Computed values

crystal, symmetry, system, functional, remark, result, expt.
ScTiPd6, P4/mmm, -, r2SCAN, -, density of electronic states g(E) within roughly 0.4 eV on either side of the Fermi level 0.503 states/eV per atom, -
Hf7TiC8, C2/m, "neutral Ti-on-Hf antisite defect (site 1 of 4), 32-atom supercell", r2SCAN-L, -, density of electronic states g(E) within roughly 0.4 eV on either side of the Fermi level 0.140 states/eV per atom, -
Ba2Pd3AuSn4, P-4m2, -, HSE06, -, density of electronic states g(E) within roughly 0.4 eV on either side of the Fermi level 0.437 states/eV per atom, -
CaCuPtGe2, I-4m2, -, r2SCAN, -, density of electronic states g(E) within roughly 0.4 eV on either side of the Fermi level 0.419 states/eV per atom, -
L12 TiRh3, -, "Mo incorporated on the Rh sublattice, on 1 of 24 sublattice sites", PBEsol, -, density of electronic states g(E) within roughly 0.4 eV on either side of the Fermi level 0.839 states/eV per atom, -
Zr6AlO, R-3, "neutral Al vacancy, 32-atom cell", LDA, -, density of electronic states g(E) within roughly 0.4 eV on either side of the Fermi level 1.036 states/eV per atom, -
Ta5Ti3C8, R3m, "P substituting for C (site 2 of 8), 4.17% P", r2SCAN, -, density of electronic states g(E) within roughly 0.4 eV on either side of the Fermi level 0.286 states/eV per atom, -
La2Ir3CoSi4, P-4m2, "Zr incorporated on the La sublattice, on 1 of 6 sublattice sites", r2SCAN, -, density of electronic states g(E) within roughly 0.4 eV on either side of the Fermi level 0.433 states/eV per atom, -
Zr6FeSn2, P-62m, "neutral Zr self-interstitial, 27-atom supercell", PBEsol, -, density of electronic states g(E) within roughly 0.4 eV on either side of the Fermi level 0.937 states/eV per atom, -
Sc2HfB6, P6/mmm, "neutral C interstitial, 27-atom cell", r2SCAN+SOC, -, density of electronic states g(E) within roughly 0.4 eV on either side of the Fermi level 0.200 states/eV per atom, -
V3Pd4, P6/mmm, "neutral V vacancy, 28-atom cell", r2SCAN, -, density of electronic states g(E) within roughly 0.4 eV on either side of the Fermi level 0.916 states/eV per atom, -
PuReB2, Pnma, -, PBEsol, -, density of electronic states g(E) within roughly 0.4 eV on either side of the Fermi level 1.416 states/eV per atom; largest on-site spin moment 3.971 μB, -
Co3Ag2Al3, C2, -, AM05, -, density of electronic states g(E) within roughly 0.4 eV on either side of the Fermi level 0.946 states/eV per atom; near-EF spin polarization -55.26 %; largest on-site spin moment 1.300 μB, -
Ge6Si5C3, Cm, "P incorporated on the C sublattice (next to 4 Ge), on 1 of 6 sublattice sites", HSE06, -, density of electronic states g(E) within roughly 0.4 eV on either side of the Fermi level 0.104 states/eV per atom, -
Sr2Ni3AuSb4, C222, "As incorporated on the Sb sublattice (site 1 of 3), on 1 of 12 sublattice sites", optB88-vdW, -, density of electronic states g(E) within roughly 0.4 eV on either side of the Fermi level 0.507 states/eV per atom, -
UAsTe, P4/nmm, -, AM05, -, density of electronic states g(E) within roughly 0.4 eV on either side of the Fermi level 2.263 states/eV per atom; near-EF spin polarization 82.76 %; largest on-site spin moment 2.141 μB, "UAsTe (UGeTe type, I4/mmm): ordered moment = 1.6 μB (for U)"
MoCo2Al, P4/mmm, "neutral interstitial C atom, 32-atom supercell", r2SCAN, -, density of electronic states g(E) within roughly 0.4 eV on either side of the Fermi level 0.605 states/eV per atom, -
LaIrPtGa2, Cmme, -, optB88-vdW, -, density of electronic states g(E) within roughly 0.4 eV on either side of the Fermi level 0.507 states/eV per atom, -
Y8GeP3Te4, R-3m, -, vdW-DF2, -, density of electronic states g(E) within roughly 0.4 eV on either side of the Fermi level 0.346 states/eV per atom, -
Ta4Rh3, P6/mmm, -, r2SCAN+D3(BJ)-ATM, "doubtful: the average over energy may be far from the value at the Fermi level itself, and can even change the other way", density of electronic states g(E) within roughly 0.4 eV on either side of the Fermi level 0.723 states/eV per atom, -
Hf4CuS8, I-4m2, "neutral S monovacancy (3-fold site), 26-atom supercell", PBEsol, -, density of electronic states g(E) within roughly 0.4 eV on either side of the Fermi level 0.395 states/eV per atom, -
AgTeF6, P-31c, -, PBEsol+D3(BJ), -, density of electronic states g(E) within roughly 0.4 eV on either side of the Fermi level 0.191 states/eV per atom, -
Ca4PtBiO, I4mm, "neutral Ca-on-Bi antisite defect, 35-atom supercell", HISS, -, density of electronic states g(E) within roughly 0.4 eV on either side of the Fermi level 0.323 states/eV per atom, -
ZrIBr2, Cmcm, -, r2SCAN+D3(BJ), -, density of electronic states g(E) within roughly 0.4 eV on either side of the Fermi level 0.520 states/eV per atom, -